N vacancy plus H close to the interface between SiO2 and a polar face of GaN, d = 3.9 Å into GaN, interface 1: Ga-polar GaN(0001)/SiO2 | DFT (r2SCAN) (remark: one site in one model; not checked against measurements) | ΔE_b (positive if bound) with respect to H_i 4.8 Å deep in the GaN, E_F = E_CBM(GaN): 2.12 eV
2H-aluminium nitride, Zn-on-Al substitution complexed with a missing N atom, charge -1, spin 1/2, about Cs symmetry, nucleus: Zn with 3 N at 2.03 to 2.09 Å, part of the defect, 2.86 Å from the atom with the most spin | hybrid DFT (HSE06) (remark: the isotropic part lacks core polarization) | ⁶⁷Zn HFC tensor eigenvalue of least magnitude: 57.8 MHz | principal component of A(⁶⁷Zn) with the second-largest absolute value: 58.2 MHz | principal component of A(⁶⁷Zn) with the largest absolute value: 71.7 MHz
(100) facet of HfF4, reaction Hf* + en(g) → Hf(en)* (en = ethylenediamine) at a top Hf atom (originally bonded to 6 F), 1.52 nm² surface cell | HSE06-D3(BJ)//r2SCAN+rVV10 (remark: not checked against measurements) | reaction energy of ligand uptake: -2.79 eV
hafnium zirconate in #7, W-on-Hf substitution complexed with a missing Hf atom, polar orthorhombic phase, Hf and Zr in alternate (001) planes, charge -1, spin 1/2, about C1 symmetry, nucleus: Zr with 7 O at 2.01 to 2.28 Å, 2.15 Å from the atom with the most spin | hybrid DFT (HSE06) (remark: this charge is never the stable one) | ⁹¹Zr quadrupole coupling constant C_Q: -18.1 MHz | EFG asymmetry (V_xx − V_yy)/V_zz: 0.67 | integrated spin magnetization in the atom's Voronoi volume: -0.011 electrons | integrated s spin density inside the atomic PAW sphere: -0.003 electrons | d-orbital spin population in the atom's PAW sphere: -0.008 electrons
TiN(111), with a full layer of NH in the places of the next N, surface N atom (bonded to 3 Ti; accepting an H bond from N; 0.1 Å below the adsorbate-free surface's top heavy atom) beside reacted NH2 (turned into NH3 (with H from the slab, with no bond to the surface)), coverage 1.08 per nm² | PBEsol ΔSCF on r2SCAN+rVV10 geometries (remark: its lab check passed, but had no case like this; an idealized termination; other products may be lower) | binding energy of the N 1s photoemission line (zero at the Fermi level, calibrated using one measured line): 395.88 eV | nitrogen 1s core-electron binding energy shift (ΔCEBE) from the same level in the substrate: -1.56 eV
amorphous In-Ga oxide (In:Ga = 1:2), In atom (bonded to 4 O; to 5 O without the defect; 2.86 Å from the defect) at an O vacancy holding two H (charge 0; as two H on metals; the missing O was bonded to 2 In and 1 Ga; nearest metals Ga at 1.9 Å, Ga at 2.7 Å, In at 2.9 Å, Ga at 3.2 Å and In at 3.3 Å) | DFT (r2SCAN) (remark: not checked against measurements; a learned potential made the glass; with the core hole its sign may differ) | initial-state In 1s core-level binding energy shift relative to the In average in the defect-free film: -0.16 eV | change in the atom's initial-state In 1s binding energy on introducing the defect: 0.00 eV
Sc in place of one Pd atom 2.3 Å below the Pd(111) surface | r2SCAN+rVV10 on rescaled rev-vdW-DF2 geometries (remark: the same calculation in rev-vdW-DF2 missed its lab check on pure metals) | substitution energy of Sc for Pd relative to bulk Sc and bulk Pd: -4.24 eV | ΔE_seg (this site minus the equivalent site at 4.5 Å depth): -0.31 eV
clean Cu(111), reaction Me* + H* → CH4 (ligand's removal by adsorbed hydrogen; following CH4 → Me* + H*), 0.88 nm² surface cell | r2SCAN+rVV10 (remark: not checked against measurements) | activation energy: 0.98 eV | reverse activation energy from the adsorbed products: 1.46 eV
indium gallium zinc oxide in #10, Ga-on-Zn antisite defect complexed with a Li-on-Zn substitution, Ga and Zn ordered in rows, charge +1, spin 1/2, about C1 symmetry, nucleus: Zn with 4 O at 1.96 to 2.04 Å, 2.04 Å from the atom with the most spin | hybrid DFT (HSE06) | zinc-67 nuclear quadrupole coupling constant (NQCC): 14.0 MHz | EFG asymmetry (V_xx − V_yy)/V_zz: 0.44 | integrated spin magnetization in the atom's Voronoi volume: -0.002 electrons | integrated s spin density inside the atomic PAW sphere: -0.003 electrons | p-orbital spin population in the atom's PAW sphere: -0.005 electrons | d-orbital spin population in the atom's PAW sphere: 0.007 electrons
monoclinic ZrO2 in P21/c, Ni on Zr's site, net spin 2 μB at charge -2 and 1 μB at charge -3 | DFT (r2SCAN) (remark: the carrier changes its orbital on the way; one vibration describes it poorly; one charge would lose its carrier to a band; the host also self-traps holes; from an extrapolated curve; such barriers missed their lab check, and real ones can be far lower) | E_b (Marcus), hole capture, q = -3: 1.43 eV
amorphous In-Ga-Zn oxide (In:Ga:Zn = 1:1:2), O atom (neighbours Zn at 1.86 Å (which has 3 O), Ga at 1.87 Å (4 O), Ga at 1.89 Å (4 O); 3.33 Å from the defect) at an O vacancy (charge +2; the missing O was bonded to 2 In and 1 Ga; nearest metals In at 2.3 Å, In at 2.3 Å, Ga at 3.2 Å, Ga at 3.3 Å and Ga at 3.3 Å) | LAK with a full core hole on r2SCAN geometries (remark: such values missed their lab check; a learned potential made the glass; includes a lasting rearrangement of the glass) | E_onset(with defect) − E_onset(without defect) for the same atom's O K-edge absorption: -0.15 eV | E_centroid(with defect) − E_centroid(without defect) for the same atom's O K-edge absorption: -0.02 eV
Si3H8_ad → SiH3SiH2_ad + SiH3_ad on Cl-precovered CoSi2(111) (Si-term., 9.0 Cl_ad/nm²), surface cell area 1.12 nm² | RPBE//rev-vdW-DF2 (remark: not checked against measurements; the surface itself rearranges; the layer rearranges into a higher form than its reference, and a lower one may exist; an adsorbed state may be short-lived; may include a further rebuilding of the surface) | surface reaction energy ΔE, each adsorbate in its own cell: 3.81 eV
initially bare Mo(110), then modified (added N: 4.8 per nm²), recoil ejection of N from the surface, kick along the outward normal to the N atom, which has 3 N-Mo bonds to the surface and is outermost, 0.84 nm² cell at 0 K | PBEsol on r2SCAN geometries (remark: the same calculation in r2SCAN missed its lab check on differences between elements' cohesive energies) | rigid dissociation energy for loss of neutral N (no atoms relaxed): 7.94 eV
thermal ALD of CoSi on Co/Si-terminated CoSi(100) from Co(iPr-amd)2, then SiH4, then H2, doses: 10 Pa for 2 s then 100 Pa for 10 s then 100 Pa for 10 s, with 5 s purges, iPr-amd: N,N'-diisopropylacetamidinate | a mean-field microkinetic model on r2SCAN+rVV10//rev-vdW-DF2 (worse than guessing on published processes) (remark: this model missed its lab check; growth from the precursor alone may be false; the precursor already loosens a ligand as it lands; the model has no sink for the precursor's carbon, so any that stays limits growth; the precursor may be bound too weakly, as this method favours another spin; the slab's lower magnetic state isn't used; self-limited growth, off the film's composition, with solid Si3N4 favoured) | net Co growth per cycle at 200 °C: 0.44 atoms/nm² | net Si growth per cycle at 200 °C: 0.87 atoms/nm²
a-InGaZnO (In:Ga:Zn = 10:1:1), In atom (bonded to 6 O; 3.47 Å from the defect) at an O vacancy with one H 3.6 Å away (charge -1; as H on metal; the missing O was bonded to 3 In and 1 Zn; the metals nearest to the vacant site are In at 1.7 Å, In at 2.0 Å, In at 2.3 Å, In at 3.5 Å and In at 3.9 Å) | LAK on r2SCAN geometries (remark: such values missed their lab check, which had only other elements; a learned potential made the glass; it may ionize in a larger cell; metals trap two of the electrons, and in HSE06 such forms are almost never as stable as charge +1; the sign means little, as η is near 1) | C_Q(¹¹⁵In): 230 MHz
the reaction Ir(Me-amd)(CO)2* → Ir(Me-amd)(CO)* + CO* on Ir(111) precovered with 5.0 C2H5 per nm², 1.61 nm² cell, Me-amd: N,N'-dimethylacetamidinate | harmonic transition-state theory on rev-vdW-DF2 (remark: this method missed its lab check on clean surfaces' barriers; may be too fast, as any rise to the separated fragments isn't counted) | log10 of the forward rate coefficient in s⁻¹ at 200 °C: 10.3 | log10 of the forward rate coefficient in s⁻¹ at 300 °C: 10.9 | log10 of the forward rate coefficient in s⁻¹ at 400 °C: 11.3 | log10 of the unblocked reaction probability per gas-surface encounter at 300 °C (no blocking by the layer): -0.1
non-crystalline In-Ga oxide of metal composition In:Ga = 3:1, O atom (bonded to 3 Ga; 3.98 Å from the defect) at an O vacancy (charge 0; the missing O was bonded to 2 In and 1 Ga; nearest metals In at 1.9 Å, In at 2.1 Å, Ga at 2.1 Å, In at 3.4 Å and In at 3.5 Å) | DFT (r2SCAN) (remark: such values missed their lab check; a learned potential made the glass; it may ionize in a larger cell) | ¹⁷O C_Q: 4.84 MHz | electric-field-gradient (EFG) asymmetry η: 0.56
*CHNC(CH3)NCH → *CHNC(CH3)NC + *H on the Al/Ru-terminated RuAl(110) facet | rev-vdW-DF2 (remark: this method missed its lab check) | E_a from the adsorbed reactant: 0.33 eV
hafnium(IV) oxide in #29, N-on-O substitution complexed with a Zr-on-Hf substitution, charge 0, spin 1/2, on the O site with 3 Hf at a mean 2.10 Å, about C1 symmetry, nucleus: Zr with 6 O at 2.04 to 2.24 Å and 1 N at 2.19 Å, part of the defect, 2.19 Å from the atom with the most spin | DD-PBE0 on HSE06 geometries (remark: the electron may be partly the host's own; the isotropic part lacks core polarization) | axial hyperfine parameter b of ⁹¹Zr (defined by A∥ = a + 2b): -0.77 MHz
reaction WH2Cp2(g) + 1/4 CH3CH(CH3)OH(g) → W(s) + 7/2 CH3CCH(g) + 1/4 CO(g) | CCSD(T) with measured sublimation enthalpies | enthalpy of reaction at 298 K: 4.38 eV
non-crystalline Ga-Zn oxide of metal composition Ga:Zn = 2:1, Ga atom (with a share of the trapped electrons; neighbours O at 1.87, 1.89 and 1.90 Å; nearest metal Ga at 2.63 Å; 1.45 Å from the defect) at an O vacancy (charge 0; the missing O was bonded to 3 Ga; nearest metals Ga at 1.4 Å, Ga at 1.6 Å, Ga at 2.0 Å, Zn at 3.4 Å and Ga at 3.5 Å) | DFT (r2SCAN) (remark: such values missed their lab check; a learned potential made the glass; the sign means little, as η is near 1) | ⁷¹Ga quadrupolar coupling constant C_Q: -13.4 MHz | electric-field-gradient (EFG) asymmetry η: 0.93
isolated Ti adatom on Pt(111) under 1.5% biaxial tensile strain | r2SCAN+rVV10 (remark: not checked against measurements; the slab's magnetism may be an artefact) | lowest-barrier direction's hop activation energy: 0.286 eV
Mo3Al in #223, P trapped at a vacancy of Al, P at a site neighboring 12 Mo | DFT (r2SCAN) | lowest of the three local vibrational mode energies of P (host atoms fixed): 29 meV | P vibrational energy ħω (middle of three modes, frozen host lattice): 29 meV | energy of the highest of the three local vibrational modes of P in a frozen host lattice: 29 meV
a-InGaZnO (In:Ga:Zn = 4:2:3), Ga atom (bonded to 4 O; 3.43 Å from the defect) at an O vacancy (charge +2; the missing O was bonded to 1 In, 1 Ga and 1 Zn; nearest metals In at 2.3 Å, Zn at 2.7 Å, Zn at 2.7 Å, Ga at 3.2 Å and Ga at 3.4 Å) | DFT (r2SCAN) (remark: not checked against measurements; a learned potential made the glass; includes a lasting rearrangement of the glass; without the cell's charged background, about 0.2 eV higher per unit of positive charge; with the core hole its sign may differ) | initial-state Ga 1s core-level binding energy shift relative to the Ga average in the defect-free film: -0.15 eV | change in the atom's initial-state Ga 1s binding energy on introducing the defect: -0.24 eV